formula	space group	case	functional	remark	result
HfO2:(In,Ta) in the polar Pca2₁ phase, on 3.12% and 3.12% of cation sites respectively	-	zero stress, single Hf30InTaO64 SQS cell, homogeneous polarization switching with polar and spacer layers interchanged	HSE06 on r2SCAN+rVV10 geometries	not checked against measurements; may be too low, as this method's own top may lie elsewhere	transition-state energy for polarization switching, relative to the initial polar state 38.0 meV per formula unit
gas-phase protolysis NiCp2 + HI → NiCpI + CpH	-	-	PBE0-D3(BJ)//ωB97X-D3(BJ)	the same calculation in ωB97M-V missed its lab check on transition metals' reaction enthalpies	ΔH of reaction at 298 K -17.3 kJ mol⁻¹
Ti(NH2) adsorbed on TiN(100) exposing both N and Ti atoms	-	-	optB88-vdW//rev-vdW-DF2	the same calculation in rev-vdW-DF2 missed its lab check	formation energy relative to Ti(s), NH3(g) and H2(g) 0.27 eV
third intermediate in the aqueous oxidation of the Ge-Si bond of GeH(OH)2-SiH3 (a cluster model of SiGe) by H2O2	-	3 further explicit waters, etchant at 1 mol/L, multistep oxidation; at this point: with the bond broken and nothing in its place	ωB97M-V/SMD//B3LYP-D4	-	partial charge on the central Ge from IAO population analysis 0.47 e; net atomic charge of the leaving Si from IAO population analysis 0.97 e
additional gallium atom in the amorphous Ti42C17N41 matrix	-	largest interstitial voids as initial sites, relaxed, arithmetic mean over sites	PBEsol on r2SCAN geometries	not checked against measurements; a learned potential made the glass	solution energy relative to bulk Ga 0.41 eV
O-covered Al(100) at a coverage of 18.9 O atoms/nm², starting from the clean surface	-	reaction H2O(g) → O(surface) + H2(g), 1.27 nm² slab cell	r2SCAN+rVV10	this method missed its lab check; a rebuilt layer, which a real surface needn't reach	average ΔE of reaction over the coverage range from zero to the present coverage -2.67 eV
gas-phase dissociative electron attachment e⁻ + GaH(NMe2) → GaH + NMe2⁻	-	-	r2SCAN-D4//ωB97X-D3(BJ)	not checked against measurements	thermodynamic energy threshold E_thr at 0 K 1.29 eV
tetragonal barium titanium oxide	-	As atom occupying a Ti lattice site	r2SCAN with HSE06 band edges	the perfect host is probably unstable at 0 K; this method missed its lab check on levels	ZPL for capture of a valence-band hole (initial charge state -1) 2.10 eV; dFC (hole capture, initial charge state -1) 0.92 eV; mean energy of the phonons coupled to hole capture by a centre of charge -1 76 meV; lower limit of the Huang-Rhys parameter for hole capture at q = -1 12.0; classical nonradiative hole-trapping barrier (defect charge -1 before capture) 0.38 eV; free-to-bound emission linewidth at room temperature (hole capture in charge state -1) 0.66 eV
beta-Si3N4	P63/m	Fe on Si's site, charge +1, spin 5/2, about Cs symmetry, nucleus: Si with 4 N at 1.72 to 1.76 Å, 3.17 Å from the atom with the most spin	PBEsol on HSE06 geometries	a state with opposed spins is lower; not HSE06's ground state; not a gapped ground state in this method; the isotropic part lacks core polarization	isotropic HFCC of ²⁹Si 2.53 MHz; anisotropic HF interaction constant b for ²⁹Si (defined by A∥ = a + 2b) -0.34 MHz
monoclinic ZrO2, space group P21/c	-	pinned to the (001) surface mesh of the polar phase at 0% biaxial strain, own lowest-energy film orientation	LDA	not checked against measurements	energy above the polar Pca2_1 film -35.6 meV per formula unit
amorphous InGaZnO_x (In/Ga/Zn molar ratio 1/1/4)	-	O atom (bonded to 1 In and 3 Zn; 2.54 Å from the defect) at an O vacancy (charge +2; the missing O was bonded to 1 In and 3 Zn; nearest metals Zn at 2.0 Å, Zn at 2.3 Å, In at 2.4 Å, Zn at 2.6 Å and Zn at 3.3 Å)	r²SCAN	such values missed their lab check; a learned potential made the glass	¹⁷O C_Q 2.43 MHz; electric field gradient asymmetry parameter 0.19
amorphous SiO2 with 4.1 OH per 100 Å² of surface	-	tetrakis(dimethylamido)hafnium adsorbed on a full inhibitor layer of trimethoxy(propyl)silane (bound by Si(nPr)(OMe)3 + H* → SiC5H13O2* + CH4O; 2.8 per nm²), less one molecule per cell,, in-plane cell area 1.45 nm²	r2SCAN+rVV10	not checked against measurements; one patch of a glass that a learned potential made; the slab has a lower form	energy change on adsorption of the intact molecule (negative if bound) -0.89 eV